DFT results

Calculations on O at a vacancy trap on the C sublattice of cubic titanium carbide (TiC) (space group #225) with PBEsol on rescaled r2SCAN geometries (remark: not checked against measurements) yield a log10 of the vacancies per host atom needed to trap half of the O (100 °C) of -50.4, a log10 of the vacancies per host atom needed to trap half of the O (400 °C) of -27.7 and a log10 of the vacancies per host atom needed to trap half of the O (800 °C) of -17.1.
Calculations on O at a vacancy trap on the Zr sublattice of orthorhombic zirconium disilicide (ZrSi2) (space group #63) with r2SCAN (remark: not checked against measurements) yield a log10 of the vacancies per host atom needed to trap half of the O (100 °C) of -9.9, a log10 of the vacancies per host atom needed to trap half of the O (400 °C) of -5.8 and a log10 of the vacancies per host atom needed to trap half of the O (800 °C) of -4.0.
Calculations on O trapped at a vacancy of Ni in NiSi (space group Pnma) with r2SCAN+rVV10 on rescaled r2SCAN geometries (remark: not checked against measurements) yield a log10 of the vacancies per host atom needed to trap half of the O (100 °C) of -29.9, a log10 of the vacancies per host atom needed to trap half of the O (400 °C) of -16.6 and a log10 of the vacancies per host atom needed to trap half of the O (800 °C) of -10.4.